crystal; symmetry; functional; intraband plasma frequency [eV]; root mean square (RMS) electron velocity on the Fermi surface [×10⁵ m/s]; λ × ρ0 [×10⁻¹⁶ Ω m²]; smallest principal plasma frequency [eV]; largest intraband plasma frequency [eV]; product of resistivity and electron mean free path along the most favourable axis [×10⁻¹⁶ Ω m²]
EuPdAt4O12; C2; r2SCAN meta-GGA; 0.95; 1.10; 116; 0.52; 1.25; 75.4
CoPd3Al6; P3m1; r2SCAN meta-GGA; 5.28; 7.29; 13.2; 4.11; 5.78; 10.9